Calculated properties

GaGeCN (No. 160) (temperature: 300) was studied in r²SCAN, where its largest principal value of the r2SCAN BTE lattice thermal conductivity tensor at 300 K equals 158.29 W/m-K, its Tr(κ_L)/3 of the isotopically pure material at 300 K (BTE, r2SCAN functional) equals 230.46 W/m-K, its four-phonon (4ph) share of scattering among the phonons responsible for heat transport at 300 K from the Peierls–Boltzmann equation in r2SCAN equals 3.0 %, its thermal-conductivity-weighted median phonon mean free path at 300 K from r2SCAN BTE calculations equals 255.5 nm, its r2SCAN phonon thermal conductivity in the a direction at 300 K from Boltzmann transport theory equals 158.29 W/m-K and its BTE-calculated b-direction phonon thermal conductivity κ_ph at 300 K in r2SCAN equals 158.29 W/m-K.
Cu2ZnAl (P4/mmm) was studied in r²SCAN, where its E_f equals -0.18 eV/atom.